First-principles data

At the DFT-PBEsol level, Mg3Pd12Al [P4/mmm] shows a density of states within about 0.4 eV of the Fermi level of 0.829 states/eV per atom.
At the HSEsol level, the (010) surface of monoclinic CoCu₇ [P2₁/m, No. 11] (6.2 Å film) (remark: doubtful: it includes the strain energy of another functional's geometry) shows a surface energy of 1.77 J/m².